Computed values

crystal & system & method & remark & result \\
\hline
non-crystalline In2O3 & O atom (bonded to 4 In at 2.05 to 2.31 Å), quenched structure 3, no defects & LAK on r2SCAN geometries & such values missed their lab check; a learned potential made the glass & nuclear quadrupole coupling constant C_Q of ¹⁷O 2.27 MHz \\
non-crystalline InGaZnO4 & Ga atom (bonded to 4 O; 3.71 Å from the defect) at an O vacancy holding one H (charge +1; as H on metal; the missing O was bonded to 3 In and 1 Ga; nearest metals Ga at 1.9 Å, In at 2.2 Å, In at 2.4 Å, In at 2.6 Å and Ga at 3.6 Å) & HSE06 on r2SCAN geometries & such values missed their lab check; a learned potential made the glass & ⁷¹Ga quadrupole coupling C_Q (eQV_zz/h) 17.0 MHz \\
amorphous Ga-Zn oxide (Ga:Zn = 1:2) & O atom (neighbours Zn at 1.89 Å (which has 4 O), Zn at 1.92 Å (4 O), Zn at 1.95 Å (4 O); 2.45 Å from the defect) at an O vacancy (charge +1; the missing O was bonded to 2 Ga and 2 Zn; nearest metals Ga at 1.7 Å, Zn at 2.4 Å, Zn at 2.7 Å, Ga at 2.9 Å and Zn at 3.3 Å) & r²SCAN & a learned potential made the glass; it may ionize in a larger cell; this form is never the stable one in HSE06 & local s spin magnetization inside the PAW sphere 0.005 electrons; p-orbital spin population in the atom's PAW sphere 0.051 electrons \\
the gas-phase dissociative electron attachment e⁻ + SiHMe(OEt)2 → SiMe(OEt)2 + H⁻ & - & r2SCAN-D4//ωB97X-D3(BJ) & not checked against measurements & thermochemical threshold at 0 K 3.16 eV \\
aqueous-phase [La(NH3)(H2O)7]3+ & singlet, square-antiprismatic coordination & B3LYP-D4/C-PCM with no outer waters & - & bond distance between La and the ammonia nitrogen 2.710 Å; shortest La–O_w bond distance 2.607 Å; maximum La–O distance to coordinated water 2.653 Å \\
pseudomorphic Ir on Mo(100) & - & GGA-PBEsol & the same calculation in r2SCAN+rVV10 missed its lab check on wetting & ΔE_f (ML 1) per atom vs. unstrained bulk metal, negative for wetting -0.47 eV; formation energy per atom of monolayer 2 relative to the unstrained bulk metal 0.83 eV; formation energy per atom of monolayer 3 relative to the unstrained bulk metal 0.64 eV; γ(1 ML/substrate) − γ(bare substrate), with μ_metal = E_bulk -0.77 J/m^2; E_b per atom at 1 ML vs. free atoms (positive = bound) 8.85 eV; energy per atom to bury the first monolayer beneath the top substrate layer 0.77 eV \\
amorphous gallium-zinc oxide (5:1 Ga:Zn) & O atom (neighbours Ga at 1.81 Å (which has 3 O), Ga at 1.88 Å (4 O), Ga at 1.97 Å (5 O); 1.94 Å from the defect) at an O vacancy (charge +1; the missing O was bonded to 3 Ga; nearest metals Ga at 1.7 Å, Ga at 1.7 Å, Ga at 1.9 Å, Ga at 3.2 Å and Zn at 3.3 Å) & r²SCAN & a learned potential made the glass; this form is never the stable one in HSE06 & local s spin magnetization inside the PAW sphere 0.005 electrons; p-orbital spin population in the atom's PAW sphere 0.079 electrons \\
Mo(NH)Br2* rearrangement to Mo(HBr)NBr* over Mo/N-terminated β-Mo2N(001) & - & optB88-vdW//rev-vdW-DF2 & this method puts whole depositions too far uphill & surface reaction energy ΔE, each adsorbate in its own cell 1.77 eV \\